DFT results

When an ordered monolayer of the carboxylic acid C12H24O3 (R-COOH → RCOO* + ½ H2, R = 11-hydroxyundecyl) on clean Ta(110) (molecules packed at 3.72 per nm², 2 to a cell) is calculated with r2SCAN+rVV10 on rev-vdW-DF2 geometries (remark: this kind of calculation missed its lab check; such changes were mostly too negative; a carboxylate has bent over, and binds through its carbon too), the work function shift relative to the uncoated surface is -1.24 eV.
When an ordered monolayer of the carboxylic acid C9H18O2 (R-COOH → RCOO* + H*, R = octyl, H* on a surface anion) on bare tetragonal SrTiO3(001), TiO2-ended (molecules packed at 3.3 per nm², 1 to a cell) is calculated with rev-vdW-DF2 (remark: this kind of calculation missed its lab check; such changes were mostly too negative), the coating-induced vacuum level shift without band bending is -0.96 eV.